Calculated properties

CuGe3Te4 (Cmmm) by MACE-MPA-0 (machine-learned potential) => mean atomic volume 25 Å^3/atom
ordered CoGa0.6Al0.4 (R-3m) by DFT-r2SCAN => theoretical band gap 0.0 eV